DFT results

Task: estimate the r2SCAN ΔSCF on r2SCAN+rVV10 geometries result for a surface W atom (bonded to 10 W, and to Cl of the adsorbate; level with the adsorbate-free surface's top heavy atom; one of 2 alike) beside reacted SiCl2 (split into ClSi (on W) and Cl (on W)) on bare W(110) slab (coverage 0.88 per nm²) (remark: its lab check passed, but had no case like this; other products may be lower).
Answer: W 4f7/2 binding energy (referenced to the Fermi level, calibrated to one measured line) 31.21 eV, W 4f7/2 binding energy shift relative to the substrate peak -0.18 eV, W 4f7/2 BE shift from the substrate line (initial-state part only) -0.03 eV and final-state component of the W 4f7/2 CLS (referenced to the substrate line) -0.15 eV

Task: estimate the PBEsol ΔSCF on r2SCAN+rVV10 geometries result for a W atom (bonded to 6 C) of intact adsorbed W(CO)6 on amorphous Al2O3 with 7.2 F per nm² (coverage 0.90 per nm²) (remark: its lab check passed, but had no case like this; one small patch, and a learned potential made the glass; the surface is metastable, as it has a lower form; its calibration, in a metal, may not carry over; less sure for a transition metal in a compound).
Answer: W 4f7/2 binding energy (referenced to the vacuum level of the adsorbate-free surface, calibrated to one measured line) 38.45 eV